Computed values

* the reactant complex of the gas-phase protolysis ScCl3 + HN(CH3)2 → Sc(N(CH3)2)Cl2 + HCl, singlet: ωB97M-V//ωB97X-D3(BJ) (remark: not checked against measurements) relative enthalpy at 298 K (vs. separated reactants) -175.2 kJ mol⁻¹
* amorphous Si3N4 with 4.3 NH2 and 4.3 NH per nm², (ethylcyclopentadienyl)(pyrrolyl)ruthenium adsorbed, 1.16 nm² cell: r2SCAN+rVV10 (remark: not checked against measurements; one patch of a glass that a learned potential made; the slab has a lower form) ΔE_ads for the molecularly adsorbed state (negative = stable) -0.95 eV
* decomposition of surface-bound HCHO to surface-bound HCO and hydrogen adatom on Co(0001): harmonic transition-state theory on optB88-vdW//rev-vdW-DF2 (remark: the same calculation in rev-vdW-DF2 missed its lab check on barriers) log10 of the forward rate constant in s⁻¹ at 200 °C 11.6, log10 of the forward rate constant in s⁻¹ at 300 °C 11.9, log10 of the forward rate constant in s⁻¹ at 400 °C 12.1, base-10 logarithm of the per-site reverse rate constant in s⁻¹ at 300 °C and unit coverages 8.7, log10 of the fraction of gas-phase collisions with the surface that lead to reaction at 300 °C 0.0
* 2×1-reconstructed Si(100) with both atoms of each dimer terminated by one H apiece, inhibitor layer of 3-hexyne (bound by hexyne + H* → C6H11*), 1.18 nm² cell, 0.8 molecules per nm²: r2SCAN+rVV10 (remark: this layer may not form) van der Waals surface coverage 0.28, maximum pinhole diameter 7.8 Å, average adsorbate height above the surface (to the top atom of each molecule) 4.7 Å
* amorphous Al2O3 film surface with an areal OH density of 7.2/nm², reaction HfCpCl3 → Hf(C5H5)Cl2* + Cl* (with one of the surface's OH pulled off it and onto the Hf in the product's settled form; HfCpCl3 = trichloro(cyclopentadienyl)hafnium), 1.11 nm² cell, gas at 10 Pa: transition-state theory on optB88-vdW//r2SCAN+rVV10 (remark: r2SCAN+rVV10 missed its lab check on sticking probabilities; includes a surface proton's move; one patch of a glass that a learned potential made; other bonds change too; the product can fall back, so it assumes a further step that takes 1 s; the saddle may be that of another motion; the slab has a lower form) log10(net TOF / s⁻¹) at 150 °C, without competing reactions -5.1, log10(net TOF / s⁻¹) at 250 °C, without competing reactions -4.1, log10(net TOF / s⁻¹) at 350 °C, without competing reactions -4.6, log10(net TOF / s⁻¹) at 450 °C, without competing reactions -6.0
* [Sc(SO4)(H2O)5]+ in aqueous media, pentagonal bipyramidal, singlet, ligand bound by 2 sulfuryl O; ligand, in any protonation state: sulfate: B3LYP-D4/C-PCM with 12 explicit outer waters mean bond length from Sc to the ligand's sulfuryl O 2.205 Å, mean Sc–O(water) bond distance 2.179 Å, number of H-bonds donated to outer-shell waters 8, n_HB accepted from outer-shell waters 4
* isolated neutral Sr–Zr diatomic system, lowest electronic state found, relative to the separate atoms: scalar-relativistic r2SCAN (remark: not checked against measurements; r2SCAN's free Zr atom has a configuration that isn't the lowest in CCSD(T)) interaction energy ΔE_int at 1.1 Å 136.0 eV, interaction energy ΔE_int at 1.2 Å 90.93 eV, interaction energy ΔE_int at 1.3 Å 60.63 eV, interaction energy ΔE_int at 1.4 Å 40.68 eV, interaction energy ΔE_int at 1.5 Å 27.31 eV, interaction energy ΔE_int at 1.6 Å 18.25 eV
* S_Se in free-standing monolayer 2H-MoSe2: HSE06 (remark: a lower bound, as the guest's own compounds aren't counted; not checked against measurements) E^f[D^0] at the Mo-rich limit, with α-S as the S reservoir -1.46 eV, E^f[D^0] at the Se-rich limit, with α-S as the S reservoir -0.30 eV